DFT results

- amorphous InGaZnO4 of low density (5.53 g/cm³), O atom (bonded to 2 In and 1 Ga; 2.50 Å from the defect) at interstitial H (charge +1; as a hydroxyl; nearest metals In at 2.6 Å, Zn at 2.7 Å, In at 2.8 Å, Ga at 3.0 Å and In at 3.1 Å): HSE06 on r²SCAN geometries (remark: such values missed their lab check; a learned potential made the glass) quadrupole coupling C_Q of ¹⁷O 5.54 MHz